According to PBEsol ΔSCF on r2SCAN+rVV10 geometries, a C atom (bonded to 3 H and C; 3.5 Å above the adsorbate-free surface's top heavy atom; one of 3 alike) of intact adsorbed Si(OEt)4 on bare Cu(111) (coverage 0.67 per nm²) (remark: not checked against measurements) has a core-level C 1s binding-energy shift (relative to C bonded to 3 H and C in gaseous Si(OEt)4, after adding the adsorbate-free surface's work function) of -0.49 eV.
At the rev-vdW-DF2 level, HI adsorbed on Mo(110) precovered with 4.5 N(CH3)2 per nm² (1.12 nm² cell) (remark: this method missed its lab check on clean surfaces; the layer rearranges into a higher form than its reference, and a lower one may exist) shows a chemisorption or physisorption energy (negative if bound) of -0.43 eV.
According to HSE06, a complex of magnesium replacing hafnium and tin replacing hafnium in monoclinic hafnium(IV) oxide (charge -1, spin 1/2, about C1 symmetry, nucleus: O with 2 Hf at 1.98 to 2.01 Å and 1 Mg at 2.13 Å, 2.73 Å from the atom with the most spin) (remark: this charge is never the stable one) has a Fermi contact hyperfine coupling a_iso of ¹⁷O of -5.05 MHz, an anisotropic ¹⁷O hyperfine coupling constant b (A∥ = a + 2b) of -5.66 MHz, an electric quadrupole interaction constant eQV_zz/h of O-17 of 1.23 MHz, an asymmetry of the EFG tensor of 0.16, a net unpaired spin inside the atomic Voronoi polyhedron of 0.030 electrons and a s contribution to the site's PAW-sphere spin magnetisation of 0.001 electrons.
At the DD-r2SCAN level, magnesium replacing zirconium in monoclinic zirconium(IV) oxide (μ_tot(q = +2) = 2 μB, μ_tot(q = +1) = 1 μB) (remark: the same atoms are lower as another defect; such values missed their lab check) shows an Eem^vert (e⁻ capture, initial q = +2) of 4.02 eV.